First-principles data

GGA-PBEsol gives the barium strontium hafnium oxide BaSrHf2O6 [P4/mmm] (+6.75% shear strain between [001] and [110]) a theoretical band gap of 3.33 eV.
WC predicts that the scandium aluminum oxide ScAl3O6 [Cm] (+2.4% biaxial strain in the (100) plane) (remark: doubtful) has an electron effective mass of 0.88 m₀.
GGA-PBEsol predicts that Zr4NbN5 [R-3m] has an enthalpy of formation of -1.82 eV atom⁻¹.
GGA-PBEsol predicts that a 2D sheet of BiSbTe3 (+1% biaxial strain in its plane) has an ionization energy of 5.20 eV.